Computed values

[r2SCAN] IrNi₂ [I4/mmm, tetragonal], Cu dopant on a Ni site, 1 in 18: substitutional energy = 0.16 eV